Calculations on a defect pair of N substituting for Se and a vacant Se site in cubic zinc selenide (charge -1, atom: Se with 4 Zn at 2.44 to 2.55 Å, 3.9 Å from the defect) with PBEsol ΔSCF on r2SCAN geometries (remark: such values missed their lab check, which had only other elements) yield a binding-energy shift of the Se 3d photoemission peak from its position in the defect-free material of -0.38 eV.